Computed values

## Cu₂O(111) (initially clean) + 9.7 HCl(ads) per nm², 1.24 nm² surface cell
r2SCAN+rVV10 results
remark: a rebuilt layer, which a real surface needn't reach; from a provisional projection
mean H-O ICOHP for added hydrogen bonded to 1 O: -8.94 eV
mean H-O bond order (ICOBI) for added H bonded to 1 O: 0.72

## rearranged form of fluorinated hexagonal La₂O₃(0001), with F, after adsorbing 5.0 HF per nm², 1.20 nm² surface cell
r2SCAN+rVV10 results
remark: a rebuilt layer, which a real surface needn't reach; from a provisional projection
mean H-O ICOHP for added hydrogen bonded to 1 O: -9.36 eV
mean H-O bond order (ICOBI) for added H bonded to 1 O: 0.82